Simulation summary

- B⁻ + PH3 channel in DEA to B(PH3) in the gas phase: CCSD(T)//ωB97X-D3(BJ) (remark: not checked against measurements; a ground state's spin is unsure) thermochemical threshold Eth(0 K) 0.12 eV